rev-vdW-DF2//r2SCAN+rVV10 run on (0001) face of alpha-quartz SiO2 bearing 9.7 geminal silanols per square nanometer, etch step (*O)Si(OH)3 + H2O(g) + H2O(g) → *OH + H2O(g) + Si(OH)4(g) (H2O breaking the last Si-O back bond, with a second H2O as the proton's relay; once the site has reacted with 1 H2O), periodic slab with a lateral area of 1.44 nm² (remark: r2SCAN+rVV10 missed its lab check on barriers; a higher saddle may lie on the way) finished: activation barrier (from the adsorbed state) = 2.12 eV, transition-state energy (relative to the separated reactants) = 0.96 eV, reverse barrier (from the adsorbed products) = 1.95 eV
RPBE//r2SCAN+rVV10 run on Si(100)-(2×1) passivated with one H per dimer atom (two per dimer), etch step (*Si)2(*SiH)SiF + HCl(g) → (*Si)2SiClF + *SiH2 (HCl breaking the Si-Si dimer bond), lateral cell area of 1.18 nm² (remark: r2SCAN+rVV10 missed its lab check on barriers) finished: activation barrier (from the adsorbed state) = 1.52 eV, transition-state energy (relative to the separated reactants) = 1.55 eV, reverse barrier = 2.00 eV, overall barrier (largest rise from any state to a later one) = 1.55 eV